First-principles data

* amorphous In-Ga-Zn oxide (In:Ga:Zn = 2:1:1), O atom (bonded to 1 In, 1 Ga and 1 Zn; 3.11 Å from the defect) at interstitial H (charge -1; as H on metal; nearest metals In at 1.8 Å, In at 2.3 Å, Zn at 2.4 Å, Zn at 3.0 Å and Zn at 3.1 Å): LAK on r2SCAN geometries (remark: such values missed their lab check; a learned potential made the glass; usually not the lowest form at this charge) oxygen-17 quadrupolar coupling C_Q 4.38 MHz
* RhSi (Pnma, orthorhombic), neutral Si vacancy, Δμ_Si = 0 relative to the pure element: RPBE on rescaled r2SCAN geometries (remark: not checked against measurements) formation enthalpy 2.77 eV
* Ni(PF3)4/hydroxylated α-Al2O3(0001), bridging OH density 15.3 nm⁻², associative (non-dissociative) adsorption at 0.73 nm⁻²: r2SCAN+rVV10 shortest O-H···F hydrogen bond length, from surface H to acceptor F 2.14 Å, largest Δd(P-F) on adsorption 0.010 Å
* OH-terminated α-cristobalite SiO2(101) bearing 4.9 single Si–OH groups per square nanometer, C atom (in C8H21HfO4; bonded to 2 H, O and C; C-O 1.42 Å, C-C 1.51 Å; one of 3 alike) of reacted Hf(OEt)4 (turned into C8H21HfO4 (with H from the slab, on O)), adsorbed at an areal density of 0.61/nm²: HSE06 ΔSCF on r2SCAN+rVV10 geometries (remark: not checked against measurements; other products may be lower) core-level C 1s binding-energy shift (relative to C bonded to 2 H, O and C in gaseous Hf(OEt)4) -0.47 eV
* gas-phase reaction HCl + cyclo[OSiH2OSiH2OSiH2] → HOSiH2OSiH2OSiH2Cl, second reactant: a molecular model of a siloxane ring of three Si; surface modeled: silica: ωB97X-D3(BJ) 298 K reaction entropy at 1 bar -101.1 J/(mol K), zero-point vibrational energy contribution to the heat of reaction 10.9 kJ mol⁻¹
* Si(001)/SiO2/Hf0.5Zr0.5O2 stack, O atom (bonded to 2 Si at 1.64 to 1.65 Å with an angle of 167°; 2.6 Å into the amorphous SiO2 from the Si/SiO2 interface at the channel's lower face) in a stack: r2SCAN ΔSCF on HSE06 geometries (remark: atoms' shifts narrowly missed their lab check; one small model of the interface) O 1s binding energy shift with respect to the average peak position within the amorphous SiO2 on the upper surface of the channel 0.18 eV
* an isolated pair of neutral N and Mg atoms, lowest electronic state found, head-on collision, by centre-of-mass energy: scalar-relativistic ωB97M-V (remark: not checked against measurements) distance of closest approach at 1 eV 1.590 Å, distance of closest approach at 3 eV 1.449 Å, distance of closest approach at 10 eV 1.218 Å, distance of closest approach at 30 eV 0.943 Å, distance of closest approach at 100 eV 0.659 Å, distance of closest approach at 300 eV 0.4643 Å
* H at the Σ3 (112)[1-10] symmetric tilt grain boundary in fcc Ir, one solute atom per 0.72 nm²: GGA-PBEsol (remark: the same calculation in r2SCAN missed its lab check) segregation energy from interstitial solution in bulk iridium to the energetically most favourable site (negative if bound) -0.63 eV
* La-doped layered hexagonal AlN (8.33% of cation sites, layers held flat), on a wurtzite-phase (0001) template at +2% epitaxial strain, single quasirandom Al44La4N48 supercell: r²SCAN (remark: not checked against measurements) lattice parameter a 3.248 Å, c-axis lattice constant 4.583 Å
* Si2Ti (Cmcm, orthorhombic), Si-on-Ti antisite defect: PBEsol + dilute-defect thermodynamics with r2SCAN vibrations (remark: not checked against measurements) log₁₀ of the thermal-equilibrium defect concentration per lattice site at 400 °C at exact stoichiometry -17.2, base-10 logarithm of the equilibrium number of defects per lattice site at 400 °C in off-stoichiometric material with 0.2 at.% excess silicon -9.2, base-10 logarithm of the equilibrium number of defects per lattice site at 400 °C in off-stoichiometric material with 0.2 at.% excess titanium -29.9
* NaCl-type AlN with 25% Ca and 25% Hf substitution on the cation sublattice, unstressed, disorder represented by a single Al24Ca12Hf12N48 quasirandom cell: r2SCAN+rVV10 (remark: not checked against measurements) lattice parameter a 4.443 Å
* gaseous AsH(NHMe)2⁺, doublet, cation of: bis(methylamino)arsine: ωB97X-D3(BJ) center-to-ligand As-H separation 1.518 Å, shortest central atom–ligand distance d(As–N) 1.775 Å, largest As–N separation between centre and ligand 1.844 Å, smallest H–As–N bond angle 95 deg, widest angle at arsenic between As–H and As–N bonds 105 deg, N-As-N bond angle 102 deg
* Nb (Im-3m, cubic), Pb substituting for Nb at the (112) coherent twin boundary, after a lateral shift from the ideal structure: r²SCAN Bader charge of Pb at the site nearest the fault plane -0.96 e, nearest-neighbour distance of Pb at the site closest to the fault plane 2.925 Å, lead Bader net charge away from the fault (bulk-like site) -0.97 e, Pb nearest-neighbour distance far from the fault plane 2.966 Å, relaxation volume far from the fault 5.3 Å3
* Si2N2O (amorphous), reaction Si-N + H2 → Si-H + H-N of one molecule with one Si-N bond, one site selected as typical, initial bond length 1.69 Å, attacked Si linked to 1 O and 3 N, leaving-group N to 3 Si at 90° and 156° to the bond being broken: r2SCAN+rVV10 (remark: a learned potential made the glass; the attacked bond doesn't fully break) zero-point correction to E_TS, with the free gas and the empty glass as reference 0.13 eV, ZPVE contribution to the reaction energy ΔE_r (w.r.t. the gas-phase reactant and guest-free glass) 0.29 eV
* the gas-phase dissociative ionization e⁻ + Ru(OAc)3 → Ru(OAc)2⁺ + OAc + 2 e⁻: ωB97M-V//ωB97X-D3(BJ) (remark: not checked against measurements) thermodynamic threshold energy at 0 K 11.36 eV
* gas-phase ion-pair formation e⁻ + GaEtCl2 → GaCl2⁻ + C2H5⁺ + e⁻: r2SCAN-D4//ωB97X-D3(BJ) (remark: not checked against measurements) thermodynamic threshold energy at 0 K 8.11 eV
* gaseous PCl4, name: phosphorus tetrachloride: ωB97X-D3(BJ) zero-point vibrational energy (ZPVE) 0.172 eV, ω_min (harmonic) 119 cm-1, ω_max (harmonic) 580 cm-1
* bare (100) face of TiN, RuO4 adsorbed on a full inhibitor layer of butanethiol (bound by BuSH → C4H9S* + ½ H2; 5.6 per nm²), 1.78 nm² of surface per supercell: transition-state theory on r2SCAN+rVV10 (remark: not checked against measurements; the reference layer relaxed to a lower form; with estimated vibrations) Arrhenius activation energy for molecular desorption (250 °C) 0.49 eV, log10 of the pre-exponential for desorption of the adsorbed molecule without reaction, in s⁻¹, at 250 °C 15.4, common logarithm of k_des in s⁻¹ for the molecularly adsorbed species leaving intact at 150 °C 9.5, common logarithm of k_des in s⁻¹ for the molecularly adsorbed species leaving intact at 250 °C 10.7, common logarithm of k_des in s⁻¹ for the molecularly adsorbed species leaving intact at 350 °C 11.4
* product complex of the gas-phase protolysis Pt(MeCp)(CH3)3 + N2H4 → Pt(NH2NH)(CH3)3 + MeCpH, singlet; MeCpH: 1-methylcyclopentadiene: PW6B95-D3(BJ)//ωB97X-D3(BJ) (remark: not checked against measurements) enthalpy change from the free reactants at 298 K 68.8 kJ mol⁻¹
* Mo(NH)Cl* → Mo(NH)* + Cl* on the Mo/N-terminated β-Mo2N(001) surface: harmonic transition-state theory on optB88-vdW//rev-vdW-DF2 (remark: the same calculation in rev-vdW-DF2 missed its lab check on barriers) lg(k_fwd/s⁻¹) at 200 °C 2.1, lg(k_fwd/s⁻¹) at 300 °C 3.9, lg(k_fwd/s⁻¹) at 400 °C 5.1
* F at an interstitial site in amorphous In-Ga oxide (In:Ga = 3:1 at. ratio), fluoride site in the -1 state, F bound to 2 In (2.12, 2.21 Å), E_F at the CB edge, ref. ½F2: DD-PBE0 (remark: a learned potential made the glass; not checked against measurements; one site in one model) formation energy in charge state -1 -3.09 eV
* amorphous In-Ga-Zn-O (In:Ga:Zn = 4:2:3), O atom (bonded to 1 In, 1 Ga and 1 Zn at 1.82 to 2.11 Å), defect-free quenched configuration #6: LAK on r2SCAN geometries (remark: such values missed their lab check; a learned potential made the glass) oxygen-17 quadrupolar coupling C_Q 4.12 MHz
* bare diamond(100), with symmetric dimers (2×1), surface C atom (bonded to 4 C; 1.7 Å below the surface's top heavy atom; one of 8 alike): r2SCAN ΔSCF on r2SCAN+rVV10 geometries C 1s BE (vs. E_vac, one-point calibration to experiment) 290.50 eV
* Mo3Al (Pm-3n), Mo vacancy: r2SCAN + dilute-defect thermodynamics with r2SCAN vibrations (remark: this method missed its lab check on diffusion in compounds) log₁₀ of the thermal-equilibrium defect concentration per lattice site at 400 °C at exact stoichiometry -22.9, base-10 logarithm of the equilibrium number of defects per lattice site at 400 °C in off-stoichiometric material with 0.2 at.% excess aluminum -21.2, base-10 logarithm of the equilibrium number of defects per lattice site at 400 °C in off-stoichiometric material with 0.2 at.% excess molybdenum -24.5
* Si(001)-(2×1)-H surface, reaction Si2H6(g) + H* → SiH3* + SiH4(g) (exchange with a surface group; the two bonds swap partners) at a surface Ge atom next to Ge, slab model with a 2.36 nm² lateral cell: r2SCAN+rVV10 (remark: not checked against measurements) adsorption energy of the reactant before it reacts (negative values mean binding) -0.33 eV, reaction energy with both reactants and products at infinite separation -0.41 eV, reaction energy excluding product desorption (separated reactants to adsorbed products) -0.61 eV, desorption energy E_des (gaseous product) 0.20 eV
* Si substituting for one Cu atom at a depth of 3.7 Å in Cu(110): rev-vdW-DF2 (remark: this method missed its lab check on pure metals) reaction energy ΔE for host + Si(s) → Si-substituted host + Cu(s) -0.20 eV
* gaseous SbF, name: antimony monofluoride: ωB97M-V//ωB97X-D3(BJ) energy change on structural relaxation of the cation after vertical ionization -0.07 eV, energy change of the anion on relaxation from the neutral geometry -0.07 eV
* R3m InGaZnO4 with 11.1% of the Zn atoms replaced by W (1.4×10²¹ cm⁻³), layered Ga/Zn ordering, periodically repeated neutral impurities of C_s symmetry, r2SCAN lattice of the pure host crystal, spin-orbit coupling not included: HSE06 on r2SCAN geometries (remark: not checked against measurements) W character of the CBM 0.9 %, exchange splitting of the conduction band minimum (minority minus majority spin) 0.033 eV
* SbF2⁺ + Cl dissociation pathway of isolated SbF2Cl⁺: ωB97M-V//ωB97X-D3(BJ) (remark: not checked against measurements) dissociation energy at 0 K 0.98 eV
* parallel bilayer of SnS2 on HfS2 midway between AbC AbC and AbC BcA stacking, site letters run upward, cations lowercase and anions uppercase, layers constrained to equal in-plane lattice constants: rev-vdW-DF2 (remark: not checked against measurements) dipole potential step (upper vacuum relative to lower vacuum) -30.2 mV
* gas-phase reaction TaF4Br → TaF3Br + F: a collision-limit estimate on ωB97M(2)//PBE0-D3(BJ) (remark: not checked against measurements) upper-limit estimate of log10(k_∞ / s⁻¹) at T = 200 °C -44.5, upper-limit estimate of log10(k_∞ / s⁻¹) at T = 300 °C -33.6, upper-limit estimate of log10(k_∞ / s⁻¹) at T = 400 °C -26.0
* amorphous indium gallium zinc oxide (In:Ga:Zn = 3:1:1 in atomic ratio) with interstitial hydrogen, model 4 (168 atoms/cell): HISS (remark: a learned potential made the glass; the activation energy is too high, to judge by measurements; the highest saddle's energy is only estimated) long-range diffusion barrier relative to the most stable site, q = +1 1.18 eV